r²SCAN run on BaN2 (barium pernitride) (space group C2/c) finished: shear modulus = 29.3 GPa, Young's modulus = 75.0 GPa, Poisson ratio = 0.28, density = 4.93 g/cm³, hydrostatic bulk modulus = 56.0 GPa, universal anisotropy index = 2.4
r²SCAN run on Ca3ZnGe5O14 (space group P321) finished: shear modulus = 36.6 GPa, Young's modulus = 98.3 GPa, Poisson ratio = 0.34, density = 4.55 g/cm³, hydrostatic bulk modulus = 102 GPa, universal anisotropy index = 0.66
r2SCAN+rVV10 run on Sr14Sn3P12 (space group R3) finished: shear modulus = 28.8 GPa, Young's modulus = 71.5 GPa, Poisson ratio = 0.24, density = 4.07 g/cm³, hydrostatic bulk modulus = 45.9 GPa, universal anisotropy index = 0.14
r2SCAN+rVV10 run on Ba2YInTe5 (space group Cmc21) finished: shear modulus = 18.2 GPa, Young's modulus = 46.1 GPa, Poisson ratio = 0.27, density = 5.68 g/cm³, hydrostatic bulk modulus = 32.2 GPa, universal anisotropy index = 0.56